First-principles data

crystal, symmetry, case, functional, remark, isotropic ²⁷Al hyperfine coupling a [MHz], axial ²⁷Al hyperfine coupling b (A∥ = a + 2b) [MHz]
alpha-aluminum(III) oxide, -, "nearest-neighbor C_Al–V_Al pair, charge +3, spin 5/2, about C1 symmetry, nucleus: Al with 6 O at 1.91 to 1.93 Å, part of the defect, 3.69 Å from the atom with the most spin", HSE06 hybrid DFT, the isotropic part lacks core polarization, -0.30, 0.20
wurtzite aluminium nitride, P6₃mc, "nearest-neighbor Hᵢ–Nᵢ pair, charge -1, spin 1/2, about Cs symmetry, nucleus: Al with 4 N at 1.76 to 1.92 Å, 1.76 Å from the atom with the most spin", r2SCAN on HSE06 geometries, this charge is never the stable one; the isotropic part lacks core polarization, -26.3, 2.60